Simulation summary

## ZnRh₃Hf₄ [I4/mmm, #139]
PBEsol results
elastic tensor component C33: 183.2 GPa
elastic tensor component C44: 51.07 GPa
isotropic Poisson ratio (VRH): 0.370
longitudinal sound velocity v_l (polycrystalline): 4.017 km s⁻¹
v_t (polycrystal): 1.825 km s⁻¹
θ_D from elastic constants: 237.5 K